Simulation summary

Calculations on an O-on-N substitution paired with an O-on-N substitution (O(N)–O(N)) in w-AlN (defect charge -2, C1 point symmetry) with PBEsol at r2SCAN's lattice yield a bond length O-Al (the shortest at the defect) of 1.734 Å and a mean distance from O to 2 Al neighbours (for the defect's O with the longer distance to its nearest Al) of 1.771 Å.